| Compound | Symmetry | Case | Method | Remark | Result |
|---|---|---|---|---|---|
| Zr2ZnAl | I4/mmm | Pb substitutional on Al (Pb_Al), 1 out of 8 | GGA-PBEsol | - | substitution energy 0.5 eV |
| A15 Mo3Ge | - | Ni substitutional on Ge (Ni_Ge), 25% Ni doping | v2-sregTM | - | density of states within about 0.4 eV of the Fermi level 0.587 states/eV per atom |
| Sb2Se2Te | R-3m | vanadium substitutional on Sb, 1 out of 14 | N12-SX | doubtful | calculated widest gap near the Fermi level 0.854 eV; calculated gap between filled and empty levels 0.854 eV |
| BeP2 (beryllium diphosphide) | C2/c | (001) facet, d_slab = 7.5 Å | WC | doubtful: it includes the strain energy of another functional's geometry | surface energy 1.4 J/m2 |
| Au3SnSb2 | I4/mmm | neutral Au vacancy (V_Au) (next to 5 Sb and 1 Sn), 30 atoms/cell | GGA-PBEsol | - | density of states within about 0.4 eV of the Fermi level 0.415 states/eV per atom |
| Ti2NiAl3 | P63/mmc | (10-10) facet, d_slab = 13.2 Å | HSE06 hybrid DFT | doubtful: it includes the strain energy of another functional's geometry | surface energy 1.8 J/m2 |
| CdHg2ZnTe4 | P-42m | neutral Zn-on-Hg antisite, 32-atom cell | r2SCAN meta-GGA | - | mean outward shift of the defect site's first shell of neighbours -0.157 Å; largest shift of a host atom 0.157 Å |
| LiFeSn2O6 | R3 | - | SCAN | - | net magnetic moment 0.5 μB/atom |
| Sc2V2O7 | C2/m | (010) facet, d_slab = 4.4 Å | GGA-PBEsol | - | surface energy 1.4 J/m2 |
| Ti5Co6Ni | C2/m | neutral Ti on the Co site (Ti_Co) (next to 5 Co, 1 Ni and 7 Ti), 24-atom simulation cell, with respect to the elemental phases | r2SCAN+rVV10 | doubtful: it includes the strain energy of another functional's geometry | formation energy 0.4 eV |
| MnFe2PtNi4 | Amm2 | - | HSE06 hybrid DFT | - | formation energy -0.3 eV/atom |
| ZrRuIrAl | F-43m | - | SG4 | - | volume 15 Å³/atom |
| La3AuAg3 | Imm2 | (100) facet, d_slab = 9.3 Å | r2SCAN meta-GGA | - | work function 3.1 eV |
| Cd6S5Se | C222 | - | r2SCAN+D3(BJ)-ATM | - | mean electron effective mass 0.14 m_e |
| ZrTi2V2N5 | I4/mmm | - | PET-OMat-S (machine-learned potential) | - | bulk modulus 243 GPa |
| Y3PdAl5 | P-62m | (10-10) surface, 12.1 Å film | r2SCAN meta-GGA | - | work function 3.4 eV |